Calculated properties

[HSE06 hybrid DFT] amorphous GeSiS (atomic ratio Ge:Si:S = 21:12:67) (remark: a learned potential made the glass): computed gap without tail states = 3.195 eV
[r2SCAN+rVV10] amorphous Si–Li–Y–O (25.9 at.% Si, 8 at.% Li, 4.2 at.% Y and 62 at.% O) (remark: a learned potential made the glass; this method failed its lab check; its conductivities tend to be low): Allen-Feldman thermal conductivity at 300 K = 0.865 W/(m K), thermal diffusivity at 300 K = 0.435 mm²/s